When the surface reaction MoO(NH2)Cl(ads) → MoO(HCl)(NH)(ads) on Mo/N-terminated β-Mo2N(001) is calculated with rev-vdW-DF2 (remark: this method missed its lab check), the transition-state energy relative to the adsorbed reactant is 2.99 eV.
We ran r2SCAN+rVV10//rev-vdW-DF2 on decomposition of adsorbed CH3NH to adsorbed CH3 and adsorbed NH on Ni/Si-terminated NiSi(111) (remark: the same calculation in rev-vdW-DF2 missed its lab check) and found that its transition-state energy relative to the adsorbed reactant is 2.11 eV.
We ran r2SCAN+rVV10 on rescaled PBEsol geometries on the (335) face of iridium in #225 (off-cut from (111), not reconstructed) (remark: not checked against measurements) and found that its surface formation energy is 3.3 J m-2.
We ran ωB97M-V/C-PCM//B3LYP-D4 on Si–O bond rupture in the SiF3-OSi(NH2)3 cluster model of silicon oxynitride on reaction with H2O in aqueous medium (associative mechanism, in pure water, 3 extra water molecules treated explicitly) (remark: this method missed its lab check; a lower path may exist) and found that its Gibbs free energy of activation ΔG‡ at 25 °C for the greatest climb from the reactants or any previously reached minimum is 55.6 kJ mol⁻¹ and its log10 of the pseudo-first-order Eyring rate constant per bond in s⁻¹ at 25 °C in pure water is 3.0.
When the electron-induced dipolar dissociation of gaseous BH2(NCO) into BH2⁺ and NCO⁻ is calculated with ωB97M-V//ωB97X-D3(BJ) (remark: not checked against measurements), the thermochemical reaction threshold ΔE(0 K) is 10.62 eV.
When the removal of one surface atom as GaBr3(g) on rearranged OH-terminated amorphous InGaZnO4 with 5.2 OH/nm² replaced by Br (surface area of 1.16 nm² per cell) is calculated with RPBE//r2SCAN+rVV10 (remark: not checked against measurements; a rebuilt layer, which a real surface needn't reach; an upper bound; one patch of a glass that a learned potential made), the minimum removal energy over the sites sampled, any ligands coming from the surface is 2.33 eV.
We ran DFT-PBEsol on a single Rh adatom on one layer of pseudomorphic Rh on Cu(111) (remark: the added element's arrangement is assumed) and found that its adatom–Rh bond length (shortest) at the lowest-barrier diffusion transition state is 2.41 Å, its transition-state height above the clean surface's topmost atom, for the lowest-barrier hop is 1.98 Å, its q_Bader(TS), lowest-barrier hop is 0.07 e and its magnitude of the adatom's Hirshfeld spin moment at the transition state of the lowest-barrier hop is 0.00 Bohr magnetons.
When O vacancy close to the Si(001)/Si4O5N2 interface (4.7 Å into the amorphous Si4O5N2 from interface 1, total charge 0, reaction: among the atoms of Si-Si + H2O, a step that breaks O-H and forms Si-H) is calculated with DFT-HSE06 (remark: one path at one site in one model; a more direct path may be much lower; may include a change elsewhere in the stack; not checked against measurements), the Ea (forward) is 0.15 eV and the energy of the transition state relative to the final state is 3.47 eV.
We ran r2SCAN on r2SCAN+rVV10 geometries on reacted acetic acid (split into C2H3O2 (on Ga) and H (on O)) on bare (010) β-Ga2O3 (surface concentration Γ = 0.73 nm⁻²) (remark: the surface is metastable, as it has a lower form; other products may be lower) and found that its change in the vacuum energy level from the adsorbate-free to the adsorbate-covered surface is -0.88 eV.
When an O atom (bonded to 1 Ga and 3 Zn; 2.95 Å from the defect) at an O vacancy (charge 0; the missing O was bonded to 2 Ga and 1 Zn; nearest metals Ga at 1.4 Å, Ga at 1.6 Å, Zn at 1.7 Å, Zn at 3.3 Å and Zn at 3.4 Å) in amorphous Ga-Zn mixed oxide with a molar Ga-to-Zn ratio of 1:5 is calculated with LAK on r2SCAN geometries (remark: such values missed their lab check; a learned potential made the glass), the C_Q(¹⁷O) is -3.12 MHz.
We ran CCSD(T)//ωB97X-D3(BJ) on the gas-phase dissociative ionization e⁻ + SnMeI2 → SnMeI + I⁺ + 2 e⁻ (remark: not checked against measurements) and found that its thermochemical reaction threshold ΔE(0 K) is 11.60 eV.
When SiC in P63mc (4H polytype, in shear on (0001) along [2-1-10], other stresses relaxed) is calculated with DFT-r2SCAN, the d(Si–C) of the most stretched bond at shear strain γ = 34.1% is 2.005 Å.